vdW-DF-cx gives a two-dimensional crystal of GeBiSbTe4 in R3m (layer number N = 1) a calculated band-gap energy of 0.4 eV. In the lab, bulk GeBiSbTe4 (trigonal, R-3m) shows a band gap of 0.2 eV. HSE06@PBE gives barium tungsten oxide(1 1 0) in I41/amd (8.5 Å slab) a calculated smallest valence-to-conduction band gap at the same k-point of 6.087 eV. GGA-PBEsol predicts that MnCoAl2(1 1 0) in P4/mmm (4.0 Å slab) has a total magnetic moment per atom of 0.7 μ_B/atom. MACE-MPA-0 (machine-learned potential) gives YRu2P2(1 0 0) in I4/mmm (8.0 Å slab) a surface energy of 1.7 J/m². SevenNet-0+D3(BJ) (machine-learned potential) predicts that a two-dimensional crystal of InGaSSe in R3m (2-layer) has a cleavage energy of 0.3 J/m². HSE gives a two-dimensional crystal of gallium monosulfide an E_vac − E_CBM of 3.4 eV. HSE gives FeTeS in Pmn21 a calculated band-gap energy of 1.0 eV. GGA-PBEsol predicts that Ta substituting for Hf in Hf2CO in R-3m (1 in 14) has a lattice constant a of 3.219 Å, a c lattice constant of 15.81 Å, an average distance from the dopant site to its 6 nearest neighbors of 2.272 Å and a volume change per atom of -0.553 %. HSE06+D3(BJ) gives MgZnSiS4 in Imma a calculated band-gap energy of 1.4 eV. r²SCAN predicts that Ca incorporated on the Rb sublattice in rubidium bromide in Immm (+3% (110) epitaxial strain, dopant fraction 1/16) (remark: doubtful) has a net μ_spin per cell of 0.088 μ_B and a highest spin moment of any atom of 0.001 μ_B. r2SCAN+D3(BJ) gives gallium(III) antimonide(1 0 0) in I-4m2 (16.3 Å slab) (remark: doubtful) a density of electronic states g(E) within roughly 0.2 eV on either side of the Fermi level of 0.395 states/eV per atom. rev-vdW-DF2 gives a two-dimensional crystal of Pb3SnO4 in Pmm2 (layer number N = 1) (remark: doubtful) an E_vac − E_CBM of 2.8 eV. r2SCAN+D3(BJ) gives LuGaO3(11-20) in R3c (5.4 Å slab) an E_vac − E_CBM of 3.4 eV. PET-OMat-S (machine-learned potential) predicts that Ge2Sc3SbSe4Te4 in C222 has a maximum zone-centre vibrational frequency of the computational cell of 230.7 cm^-1. r²SCAN predicts that Be2ZnF6 in C222 (remark: doubtful: the cell and its end members may not have kept one structure) has a BeF2–ZnF2 mixing energy (P6222 endmembers as reference) of -0.278 meV atom⁻¹. r²SCAN predicts that Pb4TeSSe2(1 1 0) in P4mm (15.4 Å slab) (remark: doubtful: it includes the strain energy of another functional's geometry) has a surface energy of 0.2 J/m². GGA-PBE gives MoGeSi(1 1 0) in I4mm (11.6 Å slab) an electron work function of 4.2 eV. AM05 predicts that neutral antisite Hf on the Zr sublattice in ZrHfO4 in P-4m2 (+1% biaxial (001) strain, 24-atom supercell, elemental reference states) (remark: doubtful: it includes the strain energy of another functional's geometry) has a formation enthalpy of -0.2 eV. LDA+U predicts that Fe incorporated on the Zn sublattice in zinc monoxide in I4/mmm (-0.8% equibiaxial strain parallel to (001), Fe doping level 25%) (remark: doubtful: the moment doesn't fit the electron count, so bands are partly filled on this k-mesh) has a net μ_spin per cell of 4.101 μ_B and a highest spin moment of any atom of 3.680 μ_B. DFT-LDA gives As incorporated on the S sublattice in HfSTe in P3m1 (1 in every 9 substituted) (remark: doubtful: it includes the strain energy of another functional's geometry) a substitution energy E_sub of 1.9 eV. RPBE predicts that bcc elemental potassium(1 1 1) (16.6 Å slab) has a calculated band-gap energy of 0.0 eV. As measured, bulk K (bcc, Im-3m) has a band gap of 0 eV (a metal, no gap). PBE+D3(BJ) predicts that norsethite BaMgC2O6(11-20) in R-3m (10.2 Å slab) (remark: doubtful: it includes the strain energy of another functional's geometry) has a surface energy of 0.9 J/m². vdW-DF-C09 predicts that AlInN2 in P-4m2 has a volume per atom of 13 Å³ per atom. GGA-PBE gives TaNbCN in R3m a formation energy from the elements of -0.8 eV per atom.